formula & system & functional & minimum C(molecule)–Cu(surface) distance [Å] & Bader net charge of the adsorbate [e] \\
\hline
clean Cu(111) & bis(cyclopentadienyl)ruthenium adsorbed, 0.88 nm² of surface per supercell & r2SCAN+rVV10 & 2.85 & 0.02 \\